Computed values

| Compound | Space group | Case | Theory | Separation of the titanium–silicon neighbours most extended by the load at 0% applied tensile strain [angstrom] | Separation of the titanium–silicon neighbours most extended by the load at 1.2% applied tensile strain [angstrom] | Separation of the titanium–silicon neighbours most extended by the load at 3% applied tensile strain [angstrom] | Separation of the titanium–silicon neighbours most extended by the load at 6% applied tensile strain [angstrom] | Separation of the titanium–silicon neighbours most extended by the load at 9% applied tensile strain [angstrom] |
|---|---|---|---|---|---|---|---|---|
| TiSi2 | Fddd | C54 structure, axes b < a < c, in uniaxial strain normal to (001), lateral lattice held | DFT (r2SCAN) | 2.545 | 2.568 | 2.601 | 2.659 | 2.717 |